First-principles data

1. solution equilibrium F^- + [Al(H2O)6]^3+ <=> [AlF(H2O)5]^2+ + H2O with water as the solvent: LC-ωPBE-D3(BJ)/SMD//B3LYP-D4 with no outer waters (remark: the same calculation in ωB97M-V/SMD missed its lab check; the method's mean absolute error on like measurements is 8.8 log units) log10 of the complex formation constant at 25 °C 24.6
2. Cl⁻ coordination to aqueous [CoCl4(H2O)2]⁻ that releases H2O and forms [CoCl5(H2O)]²⁻: LC-ωPBE-D3(BJ)/SMD//B3LYP-D4 with no outer waters (remark: the same calculation in ωB97M-V/SMD missed its lab check; the method's mean absolute error on like measurements is 8.8 log units; a closed shell was kept, though an open one is lower; a structure keeps a stray imaginary mode; a species may have a lower form) log10 of the complex formation constant at 25 °C -1.4
3. reaction [Ni(H2O)6]²⁺ + C4H2O4²⁻ ⇌ [Ni(C4H2O4)(H2O)5] + H2O in aqueous solution, ligand, in any protonation state: maleate: ωB97M-V/C-PCM//B3LYP-D4 with no outer waters (remark: the same calculation in ωB97M-V/SMD missed its lab check) log10 of the complex formation constant at 25 °C 20.3
4. Cu(H2O)4+ + H2NSO3- = Cu(H2NSO3)(H2O)3 + H2O (aqueous), ligand, in any protonation state: sulfamate: PBE0-D3(BJ)/SMD//B3LYP-D4 with 12 explicit outer waters (remark: the same calculation in ωB97M-V/SMD missed its lab check; the method's mean absolute error on like measurements is 2.2 log units) log10 of the complex formation constant at 25 °C 3.4